1. aqueous W-O scission with F⁻ as the etching species (WO2(OH)-OWO2OH cluster for WO3), 3 additional explicit waters, etchant concentration 1 mol/L, via initial coordination of the entering group to the metal: ωB97M-V/SMD//B3LYP-D4 (remark: this method missed its lab check; includes the metal's uptake of water; the metal may hold too few waters; forms with a further bridge, which can be much lower, were left out) free energy of the pre-reaction complex with respect to the isolated reactants at 25 °C -46.4 kJ mol⁻¹, activation free energy from the separated reactants to the first transition state (W–F bond formation) at 25 °C -37.4 kJ mol⁻¹, relative Gibbs energy ΔG of the intermediate (bond uncleaved, incoming non-water group bound to the metal, 25 °C, separated reactants as zero) -75.3 kJ mol⁻¹, relative Gibbs energy of the post-reaction complex (25 °C, separated reactants as zero) -49.2 kJ mol⁻¹
2. Si–Si bond rupture in aqueous medium with F⁻ as the etching species (silicon represented by the cluster SiH2(SiH3)–SiH3), 4 added explicit waters, c(etchant) = 1 mol/L, along the associative path: ωB97M-V/SMD//B3LYP-D4 (remark: this method missed its lab check) free energy of the pre-reaction complex with respect to the isolated reactants at 25 °C 28.5 kJ mol⁻¹, activation free energy from the separated reactants to the first transition state (Si–F bond formation) at 25 °C 62.6 kJ mol⁻¹, free energy of intermediate 1 (adduct) at 25 °C with respect to the separated reactants 49.6 kJ mol⁻¹, Gibbs energy of the second transition state relative to the separated reactants (Si-O forms and Si-Si breaks, 25 °C) 99.2 kJ/mol, Gibbs free energy of the second intermediate (bond cleaved, new group on the central atom) relative to the separated reactants at 25 °C 85.0 kJ mol⁻¹, free energy of the third transition state (2 hydrogen transfers) relative to the isolated reactants at 25 °C 102.8 kJ mol⁻¹
3. Ti–O bond cleavage in TiF3-OTi(OH)3 (a cluster model of TiO2) by HF2⁻ in aqueous solution, 3 additional explicit waters, etchant concentration 1 mol/L, via initial coordination of the entering group to the metal: ωB97M-V/C-PCM//B3LYP-D4 (remark: this method missed its lab check; includes the metal's uptake of water; the metal may hold too few waters; forms with a further bridge, which can be much lower, were left out) free energy of the pre-reaction complex with respect to the isolated reactants at 25 °C -60.1 kJ mol⁻¹, G_rel of the Ti–F bond-forming, H-transfer transition state TS1 (25 °C, zero at separated reactants) -43.2 kJ mol⁻¹, free-energy difference at 25 °C (first intermediate, with the bond intact and a non-water entering group attached to the metal, minus separated reactants) -96.0 kJ mol⁻¹, Gibbs energy change from the separated reactants to transition state 2 (formation of the Ti–F bond accompanied by hydrogen transfer) at 25 °C -58.9 kJ mol⁻¹, G(INT2) − G(separated reactants) at 25 °C (bond intact, new non-aqua ligand on the metal) -114.6 kJ mol⁻¹
4. the aqueous cleavage of the Hf-N bond of HfF3-NHHf(OH)3 (a cluster model of the oxidised surface of a nitride of Hf) by HF2⁻, 3 further explicit waters, etchant at 1 mol/L, a path on which the metal first binds the new group: ωB97M-V/C-PCM//B3LYP-D4 (remark: this method missed its lab check; includes the metal's uptake of water; the metal may hold too few waters; forms with a further bridge, which can be much lower, were left out) free energy of the pre-reaction complex with respect to the isolated reactants at 25 °C -204.5 kJ mol⁻¹, activation free energy from the separated reactants to the first transition state (Hf–F bond formation) at 25 °C -183.5 kJ mol⁻¹, free-energy difference at 25 °C (first intermediate, with the bond intact and a non-water entering group attached to the metal, minus separated reactants) -291.9 kJ mol⁻¹, Gibbs energy change from the separated reactants to transition state 2 (formation of the Hf–F bond accompanied by hydrogen transfer) at 25 °C -271.6 kJ mol⁻¹, G(INT2) − G(separated reactants) at 25 °C (bond intact, new non-aqua ligand on the metal) -340.2 kJ mol⁻¹, Gibbs energy ΔG of the Hf–N bond-breaking transition state TS3 at 25 °C referenced to infinitely separated reactants -270.6 kJ mol⁻¹
5. Si–O bond cleavage in Si(OH)2F-OSi(OH)3 (a cluster model of SiO2) by H3PO4 together with H3O⁺ in aqueous solution, with 3 extra water molecules treated explicitly, 1 mol L⁻¹ preassembled etchant, via an associative pathway: r2SCAN-D4/SMD//B3LYP-D4 (remark: this method missed its lab check) free energy of the pre-reaction complex with respect to the isolated reactants at 25 °C 4.2 kJ mol⁻¹, activation free energy from the separated reactants to the first transition state (Si–O bond formation) at 25 °C 47.6 kJ mol⁻¹, free energy of intermediate 1 (adduct) at 25 °C with respect to the separated reactants 31.8 kJ mol⁻¹, Gibbs free energy of the second transition state (H transfer) relative to the separated reactants at 25 °C 54.1 kJ mol⁻¹, Gibbs free energy of the second intermediate (adduct) relative to the separated reactants at 25 °C 53.7 kJ mol⁻¹, Gibbs energy ΔG of the Si–O bond-breaking transition state TS3 at 25 °C referenced to infinitely separated reactants 55.0 kJ mol⁻¹
6. the aqueous cleavage of the Zn-O bond of Zn(OH)(H2O)2-OZn(OH)(H2O)2 (a cluster model of an oxide of In, Ga, Zn or Sn, such as IGZO or ITO) by HF2⁻ with NH4⁺, 3 further explicit waters, etchant at 1 mol/L, its parts already together, a path on which the metal first binds the new group: LC-ωPBE-D3(BJ)/SMD//B3LYP-D4 (remark: this method missed its lab check; includes the metal's uptake of water; the metal may hold too few waters; forms with a further bridge, which can be much lower, were left out) free energy of the pre-reaction complex with respect to the isolated reactants at 25 °C -28.0 kJ mol⁻¹, activation free energy from the separated reactants to the first transition state (Zn–F bond formation) at 25 °C -14.4 kJ mol⁻¹, free energy of the second transition state (Zn–O bond breaking) relative to the isolated reactants at 25 °C -1.3 kJ mol⁻¹, relative Gibbs energy of the post-reaction complex (25 °C, separated reactants as zero) -24.4 kJ mol⁻¹
7. the aqueous cleavage of the Si-O bond of Si(OH)2-O in the ring Si(OH)2O(SiH2O)3 (a cluster model of SiO2) by HO2⁻ (keeping its O-O bond), 3 further explicit waters, etchant at 1 mol/L, associative path: PBE0-D3(BJ)/SMD//B3LYP-D4 (remark: this method missed its lab check) free energy of the pre-reaction complex with respect to the isolated reactants at 25 °C -20.5 kJ mol⁻¹, activation free energy from the separated reactants to the first transition state (Si–O bond formation) at 25 °C 29.7 kJ mol⁻¹, Gibbs free energy of the intermediate (adduct) relative to the separated reactants at 25 °C 9.0 kJ mol⁻¹, free energy of the second transition state (Si–O bond breaking) relative to the isolated reactants at 25 °C 42.1 kJ mol⁻¹, relative Gibbs energy of the post-reaction complex (25 °C, separated reactants as zero) -6.1 kJ mol⁻¹
8. Si–Ge bond cleavage in Si(OH)3-GeH3 (a cluster model of SiGe) by HF together with H3O⁺ in aqueous solution, with 3 extra water molecules treated explicitly, 1 mol L⁻¹ preassembled etchant, via an associative pathway: PBE0-D3(BJ)/SMD//B3LYP-D4 (remark: this method missed its lab check) free energy of the pre-reaction complex with respect to the isolated reactants at 25 °C 16.5 kJ mol⁻¹, Gibbs free energy of the first transition state (Si-F bond formation and 2 H transfers) relative to the separated reactants at 25 °C 67.1 kJ mol⁻¹, free energy of intermediate 1 (adduct) at 25 °C with respect to the separated reactants 48.7 kJ mol⁻¹, free energy of the second transition state (Si–Ge bond breaking) relative to the isolated reactants at 25 °C 78.3 kJ mol⁻¹, Gibbs free energy of the second intermediate (bond cleaved, new group on the central atom) relative to the separated reactants at 25 °C 64.2 kJ mol⁻¹, relative Gibbs energy of the post-reaction complex (25 °C, separated reactants as zero) -82.6 kJ mol⁻¹
9. aqueous Ga(OH)2(H2O)-OGa(OH)2(H2O) + HBr reaction (Ga–O cleavage, Ga2O3 cluster model), 3 more waters included explicitly, 1 mol dm⁻³ etchant with its components already associated, metal first takes up the new ligand: r2SCAN-D4/SMD//B3LYP-D4 (remark: this method missed its lab check; includes the metal's uptake of water; the metal may hold too few waters; forms with a further bridge, which can be much lower, were left out) free energy of the pre-reaction complex with respect to the isolated reactants at 25 °C -40.4 kJ mol⁻¹, G_rel of the Ga–Br bond-forming, H-transfer transition state TS1 (25 °C, zero at separated reactants) -32.0 kJ mol⁻¹
10. Si–O bond cleavage in SiF3-OAl(OH)2(H2O) (aluminum silicate cluster model) by HF2⁻ in aqueous solution, 3 added explicit waters, c(etchant) = 1 mol/L, along the associative path: ωB97M-V/C-PCM//B3LYP-D4 (remark: this method missed its lab check; includes the metal's uptake of water; the metal may hold too few waters; forms with a further bridge, which can be much lower, were left out) free energy of the pre-reaction complex with respect to the isolated reactants at 25 °C -17.3 kJ mol⁻¹, activation free energy from the separated reactants to the first transition state (Si–F bond formation) at 25 °C -13.7 kJ mol⁻¹, free energy of intermediate 1 (adduct) at 25 °C with respect to the separated reactants -34.2 kJ mol⁻¹, Gibbs free energy of the second intermediate (adduct) relative to the separated reactants at 25 °C -33.3 kJ mol⁻¹, relative Gibbs energy of transition state 3 (Si-F formation and 2 H transfers, separated reactants = 0, 25 °C) -13.3 kJ mol⁻¹, relative Gibbs energy of intermediate 3 (adduct, 25 °C, separated reactants = 0) -60.8 kJ mol⁻¹
11. the aqueous cleavage of the Si-O bond of Si(OH)3-OH by water, 1 further explicit water, in pure water, associative path: r2SCAN-D4/SMD//B3LYP-D4 (remark: this method missed its lab check) free energy of the pre-reaction complex with respect to the isolated reactants at 25 °C 7.8 kJ mol⁻¹, activation free energy from the separated reactants to the first transition state (Si–O bond formation) at 25 °C 62.5 kJ mol⁻¹, Gibbs free energy of the intermediate (adduct) relative to the separated reactants at 25 °C 58.4 kJ mol⁻¹, Gibbs free energy of TS2 (Si–O bond cleavage with 2 H transfers) relative to the separated reactants at 25 °C 93.2 kJ mol⁻¹, relative Gibbs energy of the post-reaction complex (25 °C, separated reactants as zero) 8.0 kJ mol⁻¹
12. oxidation of the Si-Si bond of a cluster-model native oxide of silicon, SiH(OSiH3)2-SiH3, by H2O2 with added NH3 in water, extra explicit H2O: 3, etchant: 1 M and preassociated, oxidation: multistep: ωB97M-V/C-PCM//B3LYP-D4 (remark: this method missed its lab check) free energy of the pre-reaction complex with respect to the isolated reactants at 25 °C 43.9 kJ mol⁻¹, Gibbs free energy of the intermediate (adduct) relative to the separated reactants at 25 °C 27.8 kJ mol⁻¹, TS2 free energy relative to the sum of the isolated reactants (Si-O forms as Si-Si and O-O break with H transfer, T = 25 °C) 57.6 kJ mol⁻¹, relative Gibbs energy of the post-reaction complex (25 °C, separated reactants as zero) -519.2 kJ mol⁻¹
13. aqueous cleavage of the Si-C bond of Si(OH)2-CH2 in the ring Si(OH)2CH2(SiH2CH2)2 (a cluster model of SiC or SiCO) by HF, 3 added explicit waters, c(etchant) = 1 mol/L, along the associative path: PBE0-D3(BJ)/SMD//B3LYP-D4 (remark: this method missed its lab check) free energy of the pre-reaction complex with respect to the isolated reactants at 25 °C 16.8 kJ mol⁻¹, Gibbs free energy of the first transition state (Si-F bond formation and 2 H transfers) relative to the separated reactants at 25 °C 94.0 kJ mol⁻¹, Gibbs free energy of the intermediate (adduct) relative to the separated reactants at 25 °C 78.0 kJ mol⁻¹, G(TS2) − ΣG(isolated reactants) for Si–C breaking with 2 H transfers at 25 °C 166.4 kJ mol⁻¹, relative Gibbs energy of the post-reaction complex (25 °C, separated reactants as zero) -73.3 kJ mol⁻¹
14. aqueous AlF2(H2O)-NHAl(OH)2(H2O) + HCl reaction (Al–N cleavage, AlN cluster model), 3 more waters included explicitly, 1 mol dm⁻³ etchant with its components already associated, metal first takes up the new ligand: ωB97M-V/C-PCM//B3LYP-D4 (remark: this method missed its lab check; includes the metal's uptake of water; the metal may hold too few waters; forms with a further bridge, which can be much lower, were left out) free energy of the pre-reaction complex with respect to the isolated reactants at 25 °C -56.0 kJ mol⁻¹, G_rel of the Al–Cl bond-forming, H-transfer transition state TS1 (25 °C, zero at separated reactants) -19.1 kJ mol⁻¹, relative Gibbs energy ΔG of the intermediate (bond uncleaved, incoming non-water group bound to the metal, 25 °C, separated reactants as zero) -40.6 kJ mol⁻¹, free energy of the second transition state (Al–N bond breaking) relative to the isolated reactants at 25 °C 13.1 kJ mol⁻¹, relative Gibbs energy of the post-reaction complex (25 °C, separated reactants as zero) -96.4 kJ mol⁻¹
15. Si–O bond cleavage in Si(OH)2F-OSi(OH)3 (a cluster model of SiO2) by HF2⁻ in aqueous solution, no extra explicit waters, [etchant] = 1 mol/L, by an associative mechanism: DLPNO-CCSD(T)/CBS//B3LYP-D4 plus ωB97M-V/SMD solvation (remark: this method missed its lab check; with so few waters the separated reactants lie too high, so the etchant seems too reactive) free energy of the pre-reaction complex with respect to the isolated reactants at 25 °C -15.8 kJ mol⁻¹, activation free energy from the separated reactants to the first transition state (Si–F bond formation) at 25 °C 4.3 kJ mol⁻¹, Gibbs free energy of the intermediate (adduct) relative to the separated reactants at 25 °C -16.6 kJ mol⁻¹, free energy of the second transition state (Si–O bond breaking and hydrogen transfer) with respect to the isolated reactants at 25 °C 22.8 kJ mol⁻¹, relative Gibbs energy of the post-reaction complex (25 °C, separated reactants as zero) -40.9 kJ mol⁻¹
16. Zr–O bond cleavage in Zr(OH)2F-OZr(OH)3 (a cluster model of ZrO2) by OH⁻ in aqueous solution, explicit solvation by 3 extra waters, 1 molar etchant, hydrolytic mechanism: LC-ωPBE-D3(BJ)/SMD//B3LYP-D4 (remark: this method missed its lab check; includes the metal's uptake of water; the metal may hold too few waters; forms with a further bridge, which can be much lower, were left out) free energy of the pre-reaction complex with respect to the isolated reactants at 25 °C -123.3 kJ mol⁻¹, activation free energy ΔG‡ for breaking the Zr-O bond at 25 °C (referenced to infinitely separated reactants) -71.4 kJ mol⁻¹